First-principles data

According to r²SCAN with HSE06's shift, amorphous HfLaZrAlON (17.6 at.% Hf, 7.6 at.% La, 6.1 at.% Zr, 4.7 at.% Al, 60.1 at.% O and 3.8 at.% N) (remark: a learned potential made the glass) has a calculated optical band gap (Tauc) of 4.444 eV and an index of refraction (n) for 633 nm light of 2.089.

At the r²SCAN with HSE06's shift level, amorphous Ti-Zr-O (cation ratio Ti:Zr = 55:45) (remark: a learned potential made the glass) shows a calculated optical band gap (Tauc) of 4.238 eV and an index of refraction (n) for 633 nm light of 2.309.

At the r²SCAN with HSE06's shift level, amorphous hafnium zirconium lanthanum oxide (Zr/(Hf+Zr+La) = 0.26, La/(Hf+Zr+La) = 0.08) (remark: a learned potential made the glass) shows a calculated optical band gap (Tauc) of 5.388 eV and an index of refraction (n) for 633 nm light of 2.103.

At the r²SCAN with HSE06's shift level, amorphous silicon zinc titanium oxide (Zn/(Si+Zn+Ti) = 0.24, Ti/(Si+Zn+Ti) = 0.12) (remark: a learned potential made the glass) shows a calculated optical band gap (Tauc) of 4.786 eV and an index of refraction (n) for 633 nm light of 1.633.

According to r²SCAN with HSE06's shift, amorphous yttrium titanium oxide (Y0.81Ti0.19O1.595) (remark: a learned potential made the glass) has a calculated optical band gap (Tauc) of 4.755 eV and an index of refraction (n) for 633 nm light of 2.047.

According to r²SCAN with HSE06's shift, amorphous Te-Sb-Ge (36 at.% Sb and 24 at.% Ge, balance Te) (remark: a learned potential made the glass; this method failed a lab check: Tauc gap, between like materials) has a calculated optical band gap (Tauc) of 0.327 eV.

At the r²SCAN with HSE06's shift level, amorphous Zr55Si36Hf9 oxide (remark: a learned potential made the glass) shows a calculated optical band gap (Tauc) of 5.413 eV and an index of refraction (n) for 633 nm light of 1.923.

At the r²SCAN with HSE06's shift level, amorphous indium hafnium tin tungsten oxide (Hf/(In+Hf+Sn+W) = 0.24, Sn/(In+Hf+Sn+W) = 0.16, W/(In+Hf+Sn+W) = 0.12) (remark: a learned potential made the glass) shows a calculated optical band gap (Tauc) of 3.496 eV and an index of refraction (n) for 633 nm light of 2.080.

According to r²SCAN with HSE06's shift, amorphous Te-Ge-Sb (29 at.% Ge and 7 at.% Sb, balance Te) (remark: a learned potential made the glass; this method failed a lab check: Tauc gap, between like materials) has a calculated optical band gap (Tauc) of 0.562 eV.

At the r²SCAN with HSE06's shift level, amorphous Se-Si-Te-Ge (19 at.% Si, 17 at.% Te and 10 at.% Ge, balance Se) (remark: a learned potential made the glass; this method failed a lab check: Tauc gap, between like materials) shows a calculated optical band gap (Tauc) of 1.307 eV.

According to r²SCAN with HSE06's shift, amorphous Ge32Te50S18 (remark: a learned potential made the glass; this method failed a lab check: Tauc gap, between like materials) has a calculated optical band gap (Tauc) of 0.670 eV.

According to r²SCAN with HSE06's shift, amorphous Hf-Ti-O (cation ratio Hf:Ti = 72:28) (remark: a learned potential made the glass) has a calculated optical band gap (Tauc) of 4.210 eV and an index of refraction (n) for 633 nm light of 2.191.

According to r²SCAN with HSE06's shift, amorphous aluminum silicon zirconium oxide (Si/(Al+Si+Zr) = 0.36, Zr/(Al+Si+Zr) = 0.06) (remark: a learned potential made the glass) has a calculated optical band gap (Tauc) of 5.570 eV and an index of refraction (n) for 633 nm light of 1.630.

At the r²SCAN with HSE06's shift level, amorphous tantalum strontium hafnium oxide (Sr/(Ta+Sr+Hf) = 0.21, Hf/(Ta+Sr+Hf) = 0.05) (remark: a learned potential made the glass) shows a calculated optical band gap (Tauc) of 4.820 eV and an index of refraction (n) for 633 nm light of 2.029.

At the r²SCAN with HSE06's shift level, amorphous hafnium zirconium aluminum oxide (Zr/(Hf+Zr+Al) = 0.24, Al/(Hf+Zr+Al) = 0.17) (remark: a learned potential made the glass) shows a calculated optical band gap (Tauc) of 5.358 eV and an index of refraction (n) for 633 nm light of 2.072.

According to r²SCAN with HSE06's shift, amorphous Ge-Sb-Se-S (29 at.% Sb, 26 at.% Se and 8 at.% S, balance Ge) (remark: a learned potential made the glass; this method failed a lab check: Tauc gap, between like materials) has a calculated optical band gap (Tauc) of 0.512 eV.

According to r²SCAN with HSE06's shift, amorphous AsSe6S3 (remark: a learned potential made the glass; this method failed a lab check: Tauc gap, between like materials) has a calculated optical band gap (Tauc) of 1.570 eV.

According to r²SCAN with HSE06's shift, amorphous boron aluminum phosphorus silicon oxide (Al/(B+Al+P+Si) = 0.29, P/(B+Al+P+Si) = 0.14, Si/(B+Al+P+Si) = 0.09) (remark: a learned potential made the glass) has a calculated optical band gap (Tauc) of 7.391 eV and an index of refraction (n) for 633 nm light of 1.492.

According to r²SCAN with HSE06's shift, amorphous Si66Al34 oxide (remark: a learned potential made the glass) has a calculated optical band gap (Tauc) of 6.348 eV and an index of refraction (n) for 633 nm light of 1.500.

At the r²SCAN with HSE06's shift level, amorphous Ge35Se49Te16 (remark: a learned potential made the glass; this method failed a lab check: Tauc gap, between like materials) shows a calculated optical band gap (Tauc) of 1.051 eV.

At the r²SCAN with HSE06's shift level, amorphous hafnium lanthanum oxide (La/(Hf+La) = 0.42) (remark: a learned potential made the glass) shows a calculated optical band gap (Tauc) of 5.322 eV and an index of refraction (n) for 633 nm light of 2.074.

According to r²SCAN with HSE06's shift, amorphous tantalum silicon oxide (Si/(Ta+Si) = 0.38) (remark: a learned potential made the glass) has a calculated optical band gap (Tauc) of 4.897 eV and an index of refraction (n) for 633 nm light of 1.867.

At the r²SCAN with HSE06's shift level, amorphous Ge29Sb20Se51 (remark: a learned potential made the glass; this method failed a lab check: Tauc gap, between like materials) shows a calculated optical band gap (Tauc) of 0.821 eV.

At the r²SCAN with HSE06's shift level, amorphous aluminum sodium zirconium oxide (Na/(Al+Na+Zr) = 0.27, Zr/(Al+Na+Zr) = 0.18) (remark: a learned potential made the glass) shows a calculated optical band gap (Tauc) of 5.657 eV and an index of refraction (n) for 633 nm light of 1.701.